First-principles data

Formula  Symmetry  System  observed  Functional  Calculated band gap [eV]
HfSn<sub>2</sub>SiO<sub>8</sub>  P3m1  -  -  PBE0  5.39
sphalerite (ZnS)  -  -2.4% biaxial strain parallel to (001)  unstrained ZnS (sphalerite, F-43m): band gap = 3.54 eV (298 K)  DFT-HSE06  3.49
AlB7N8  Fmm2  at 2 GPa  -  DFT-r2SCAN  4.22
NiB  P6<sub>3</sub>/mmc  +3% biaxial strain parallel to (0001)  unstrained NiB (Cmcm): band gap = 0 eV (metallic, no gap)  DFT-PBE  0.00